Computed values

Crystal	System	Theory	Remark	Result
atomic nitrogen on Cu(111)	nitrogen overlayer of 5.9 atoms/nm² (3 per cell), most loosely bound atom at its most stable binding site, others left adsorbed	rev-vdW-DF2	this atom moved to a lower site on the surface, so it may no longer be the most weakly bound; metastable, as a structure with two adatoms bonded lies lower	largest displacement of a host atom (in the cell, from all its N atoms together) 0.98 Å; strain energy of the host lattice (in the cell, from all its N atoms together) 2.91 eV
atomic Cl on the Mo(111) surface	1.9 Cl atoms/nm², most stable site	rev-vdW-DF2	-	largest displacement of a host atom 0.10 Å; strain energy of the host lattice 0.10 eV
interstitial S beneath the Si-terminated (10-11) surface of hexagonal MoSi2	energetically most favourable site up to 2.15 Å into the slab, at 1.4 S atoms per square nanometre	rev-vdW-DF2	a host atom moved far off its site; metastable, as a structure with a displaced host atom lies over 1 eV lower	largest displacement of a host atom 1.30 Å; strain energy of the host lattice 4.03 eV
subsurface interstitial N under the ferromagnetic Co(0001) surface	least tightly bound of 2 adsorbed N per cell (4.2 per nm²), incorporated at its most favorable site 2.15 to 4.3 Å into the slab, with the others kept on the surface	rev-vdW-DF2	-	largest displacement of a host atom (in the cell, from all its N atoms together) 0.17 Å; strain energy of the host lattice (in the cell, from all its N atoms together) 0.56 eV
the transition state for diffusion of N into the Sc-terminated ScSi(010) surface	axes c < a < b, the most weakly bound atom of an adsorbed layer of 5.2 N atoms/nm² (3 per cell), with the others left on the surface, between its most stable site on the surface and that up to 2.15 Å deep	rev-vdW-DF2	-	largest displacement of a host atom (in the cell, from all its N atoms together) 0.68 Å; strain energy of the host lattice (in the cell, from all its N atoms together) 1.51 eV
atomic N on the Si/Ti-terminated Ti5Si3(0001) surface	the most weakly bound atom of an adsorbed layer of 10.4 N atoms/nm² (5 per cell), with the others left on the surface, most stable site	rev-vdW-DF2	metastable, as a structure with one of the layer's atoms under the surface lies lower	largest displacement of a host atom (in the cell, from all its N atoms together) 0.57 Å; strain energy of the host lattice (in the cell, from all its N atoms together) 2.01 eV
subsurface interstitial O under the ferromagnetic Ni(111) surface	adsorbate density 4.2 O nm⁻² (2/cell), lowest-energy subsurface position of the weakest-bound atom for depths down to 2.15 Å, remaining adsorbates on the surface	rev-vdW-DF2	-	largest displacement of a host atom (in the cell, from all its O atoms together) 0.27 Å; strain energy of the host lattice (in the cell, from all its O atoms together) 0.95 eV
transition-state structure for P diffusing into PtSi(011) (Si termination)	b < a < c, 1.3 × 10¹⁴ cm⁻² P, connecting the most stable on-surface and ≤2.37 Å subsurface sites	rev-vdW-DF2	the saddle leads to a state with a displaced host atom	largest displacement of a host atom 1.53 Å; strain energy of the host lattice 2.77 eV
activated complex for phosphorus diffusion into the (111) face of palladium	P coverage 1.7 atoms/nm², between the most stable subsurface sites at depths of up to 2.15 Å and 2.15–4.3 Å	rev-vdW-DF2	-	largest displacement of a host atom 0.43 Å; strain energy of the host lattice 2.49 eV
subsurface N interstitial in RhAl(110) (Al/Rh termination)	least tightly bound of 4 adsorbed N per cell (5.3 per nm²), incorporated at its most favorable site 2.15 to 4.3 Å into the slab, with the others kept on the surface	rev-vdW-DF2	-	largest displacement of a host atom (in the cell, from all its N atoms together) 0.64 Å; strain energy of the host lattice (in the cell, from all its N atoms together) 2.22 eV
the transition state for diffusion of B into the Co/Si-terminated CoSi2(110) surface	1.2 B atoms/nm², between its most stable site up to 2.15 Å deep and that 2.15 to 4.3 Å deep	rev-vdW-DF2	the saddle leads to a state with a displaced host atom	largest displacement of a host atom 0.98 Å; strain energy of the host lattice 2.10 eV
O in a subsurface interstitial site below the Si-terminated (021) surface of C49-TiSi2	axes a < c < b, the most weakly bound atom of an adsorbed layer of 9.8 O atoms/nm² (8 per cell), with the others left on the surface, most stable site 2.37 to 4.73 Å deep	rev-vdW-DF2	the real surface would probably be partly covered by its own adatoms; the layer reconstructs the surface, and other reconstructions may be lower; a whole plane shifted sideways, so it may depend on the slab's size	largest displacement of a host atom (in the cell, from all its O atoms together) 1.01 Å; strain energy of the host lattice (in the cell, from all its O atoms together) 5.12 eV
transition-state structure for F diffusing into Al3Ti(110) (Al termination)	weakest-bound atom of a 5.7 atoms/nm² F adlayer (4 per supercell), between its preferred adsorption site and its preferred subsurface site in the top 2.15 Å, others still adsorbed	rev-vdW-DF2	-	largest displacement of a host atom (in the cell, from all its F atoms together) 0.69 Å; strain energy of the host lattice (in the cell, from all its F atoms together) 1.56 eV
subsurface interstitial S under the Si-terminated MnP-type RhSi(011) surface	axes b < a < c, 1.3 S atoms/nm², most stable site up to 2.15 Å deep	rev-vdW-DF2	metastable, as a structure with a displaced host atom lies over 1 eV lower	largest displacement of a host atom 0.89 Å; strain energy of the host lattice 3.13 eV
O at a subsurface interstitial site of Rh(100)	most stable subsurface site at depths of 2.15 to 4.3 Å, 1.7 O per nm²	rev-vdW-DF2	-	largest displacement of a host atom 0.35 Å; strain energy of the host lattice 1.77 eV
subsurface interstitial B under the N-terminated ε-TaN(10-11) surface	1.2 B atoms/nm², most stable site up to 2.15 Å deep	rev-vdW-DF2	metastable, as a structure with a displaced host atom lies over 1 eV lower	largest displacement of a host atom 1.19 Å; strain energy of the host lattice 3.34 eV
transition-state structure for H diffusing into Mo3Si(110) (Si termination)	weakest-bound atom of a 10.3 atoms/nm² H adlayer (7 per supercell), between its preferred adsorption site and its preferred subsurface site in the top 2.15 Å, others still adsorbed	rev-vdW-DF2	-	largest displacement of a host atom (in the cell, from all its H atoms together) 0.30 Å; strain energy of the host lattice (in the cell, from all its H atoms together) 0.92 eV
F adatom on the mixed Si/Ti-terminated TiSi(210) surface	axes b < c < a, the most weakly bound atom of an adsorbed layer of 10.3 F atoms/nm² (10 per cell), with the others left on the surface, most stable site	rev-vdW-DF2	metastable, as a structure with a displaced host atom lies lower	largest displacement of a host atom (in the cell, from all its F atoms together) 0.40 Å; strain energy of the host lattice (in the cell, from all its F atoms together) 2.49 eV
transition-state structure for F diffusing into NiAl(100) (Al termination)	4.5×10¹⁴ F atoms/cm² adlayer (3 per cell), weakest-bound atom, others on the surface, between most stable sites at ≤ 2.15 Å and 2.15–4.3 Å depth	rev-vdW-DF2	-	largest displacement of a host atom (in the cell, from all its F atoms together) 0.49 Å; strain energy of the host lattice (in the cell, from all its F atoms together) 2.01 eV
P adsorbed on Si-terminated NbSi2(10-12)	P areal density 1.0 nm⁻², minimum-energy site	rev-vdW-DF2	-	largest displacement of a host atom 0.61 Å; strain energy of the host lattice 0.46 eV